compound & space group & functional & remark & result \\
\hline
Cl6 Cu3 Sc1 & R$\bar{3}$ & r2SCAN & - & average volume per atom 23 A^3/atom \\
K2 Mo4 O13 & P6 & r2SCAN & - & maximum longitudinal piezoelectric constant e$_{33}$ 2.84 C m⁻²; maximum longitudinal piezoelectric coefficient d$_{33}$ 37.6 pC/N; piezoelectric voltage coefficient g$_{33}$ along the direction of its maximum 184.9 mV m/N; largest shear component of the piezoelectric tensor d$_{ij}$ 37.7 pC/N; hydrostatic piezoelectric strain constant 12.7 pC/N; max. k_t² 45.2 % \\
Ga1 Lu1 O4 Zn1 & P2/m & r²SCAN, averaged at 300 K & - & direction-averaged hole mass 2.45 m_e \\
Be1 Ge1 Th1 & P$\bar{6}$m2 & r2SCAN & - & electrical resistivity due to phonon scattering at 300 K in the direction of highest conductivity, calculated with r²SCAN 15.07 μΩ-cm; ratio of the largest to the smallest principal resistivity calculated with r2SCAN 1.32; electrical resistivity due to phonon scattering at 77 K, calculated with Ziman's formula and the r2SCAN functional 2.20 μΩ-cm; phonon-limited temperature coefficient of resistivity α (r2SCAN, 300 K) 0.388 % per K; Drude relaxation time at 300 K (r2SCAN) 39.2 fs; r2SCAN plasma frequency 2.76 eV \\
LiMg4Sn2 & P4/mmm & PBEsol & - & calculated density 3.51 g/cm³; DOS at the Fermi level 0.37 per eV per atom \\
La1 Os1 Si1 & P2$_1$3 & r2SCAN & - & calculated density 8.91 g/cm³; formation energy ΔE$_{cp}$ relative to the most competing phases 163 meV atom⁻¹; cohesive energy per atom 6.12 eV/atom; DOS at the Fermi level 0.93 per eV per atom \\
I4 K2 Te1 & P4/mmm & r²SCAN+rVV10 & without LO-TO splitting & highest-frequency Γ mode without LO–TO splitting 150 1/cm \\
H6 Ir1 Li1 Sr1 & F$\bar{4}$3m & r2SCAN & - & net spin moment 0.0 Bohr magnetons per atom \\
Ga7 Pt3 & Im$\bar{3}$m & PBEsol, at 300 K with vibrations & - & PBEsol volume at 300 K including vibrational effects 17.01 A^3/atom \\
Tl2MgSe2 & P-3m1 & r2SCAN & - & net spin moment 0.0 Bohr magnetons per atom \\
Co2 Li1 P2 & I4/mmm & PBEsol & - & average volume per atom 12 A^3/atom \\
B2 Cs1 O6 Ta1 & Cm & r²SCANh & - & net spin moment 0.0 Bohr magnetons per atom \\
PbFCl-type calcium hydride bromide & - & DD-r²SCANH with spin-orbit coupling & - & calculated E$_{gap}$ 6.4 eV \\
I6 Mn1 Tl2 V1 & Fm$\bar{3}$m & r²SCAN+rVV10 & - & average volume per atom 36 A^3/atom \\
Cu2 O4 Zn1 & I4$_1$/amd & r2SCAN & - & average volume per atom 11 A^3/atom \\
NiAs-type rhodium monotelluride & - & r2SCAN & - & resistivity ρ at 300 K 25 μΩ-cm \\